| Crystal | System | Functional | Remark | Energy of the transition state relative to the neutral dangling bond alone, H2 in the gas and a hole at the valence edge of 4H-SiC [eV] |
|---|---|---|---|---|
| C dangling bond (backed by three Si, a C adatom over a second-layer C) near the interface of nitrided SiO2 on the polar faces of 4H-SiC | 0.5 Å into the amorphous SiO2 from interface 1, the Si face, (0001), of 4H-SiC against nitrided SiO2, total charge +1, reaction: C-H + H on an anion → bare C + H2 | r2SCAN meta-GGA | one path at one site in one model; the bonds that change differ from those named; an end point may not be fully relaxed; more than one step, with one saddle converged; the same calculation in HSE06 missed its lab check | -1.12 |